Calculations on the reaction Rh(EtCp)(cod)* → Rh(cyclo[C(CHCH3)CHCHCHCH])(cod)* + H* on Rh(211) precovered with 7.3 CO per nm² (1.78 nm² cell, cod: 1,5-cyclooctadiene) with RPBE//rev-vdW-DF2 (remark: the barrier may be too high, as the path starts above the reactants' lowest state) yield an apparent activation barrier, referenced to the gas-phase reactant of 4.71 eV and a difference in gas-referenced transition-state energy between the covered and clean surfaces (covered − clean) of 3.68 eV.
With RPBE//rev-vdW-DF2, we obtain for bond scission in Si3H8* to give SiH3SiH2* and SiH3* on Si-terminated NbSi2(10-12) with a pre-existing Nb adlayer of 16.9 atoms per nm² (supercell area of 1.53 nm²) (remark: the surface itself rearranges; the layer rearranges into a lower form than its reference; the layer is metastable; only an estimate, as no saddle converged; a reactant or product has no intact minimum) an apparent activation barrier, referenced to the gas-phase reactant of -1.47 eV.
With rev-vdW-DF2, we obtain for the reaction Ru(PhEt)(chd)* → Ru(cyclo[CH2CHCHCHCHCH])(PhEt)* + H* on Ru(10-15) precovered with 5.9 NH per nm² (1.69 nm² cell, PhEt: ethylbenzene, chd: 1,3-cyclohexadiene) (remark: this method missed its lab check on clean surfaces' barriers; the barrier may be far too high, as the path may not begin at the reactant's lowest pose; the layer rearranges into a higher form than its reference, and a lower one may exist; the search may have missed a lower arrangement of the layer; the barrier may be too low, as DFT didn't follow the whole path) an apparent activation barrier, referenced to the gas-phase reactant of -2.28 eV.
Calculations on the step CH3OH* → CH3* + OH* on the (321) surface of molybdenum precovered with 1.2 PhEt per nm² (1.67 nm² cell, PhEt: ethylbenzene) with r2SCAN+rVV10//rev-vdW-DF2 (remark: the same calculation in rev-vdW-DF2 missed its lab check on clean surfaces' barriers; any barrier to entering the layer is left out) yield an apparent activation barrier, referenced to the gas-phase reactant of -0.22 eV.